Calculated properties

Crystal	Case	Method	Remark	Result
aqueous-phase scission of the silicon–oxygen bond in SiF3-OSiH3 (a molecular model for SiO2) by HF	microsolvated by 3 extra waters, 1 mol/L etchant, associative route	LC-ωPBE-D3(BJ)/SMD//B3LYP-D4	this method missed its lab check; in ωB97M-V/SMD it lies below a neighboring minimum, so is no barrier from that side	ΔG(TS3, H transfer) vs. separated reactants at 25 °C 7.5 kJ mol⁻¹
gaseous Pt(CO)2(OH2)	name: aquadicarbonylplatinum	binary-encounter-Bethe (BEB) theory on Hartree-Fock orbitals with an ωB97M-V threshold	not checked against measurements; Hartree-Fock's electronic state may differ from DFT's	peak electron-impact total ionization cross section (TICS) 13.9 Å²; electron energy at the ionization cross section maximum 87 eV
Ti(NEt2)4 adsorbed on bare C54-TiSi2(001)	undissociated, 0.64 molecules/nm²	r²SCAN+rVV10	not checked against measurements; the thin slab distorts; the surface is metastable, as it has a lower form	adsorption energy E_ads (negative = exothermic) -1.90 eV
silicon	complex formed by substitutional gold and substitutional carbon, charge -1, spin 1, about C3v symmetry, nucleus: C with 3 Si at 1.92 Å and 1 Au at 2.26 Å, part of the defect, 2.26 Å from the atom with the most spin	r²SCAN on HSE06 geometries	-	Voronoi spin population of the atom 0.024 electrons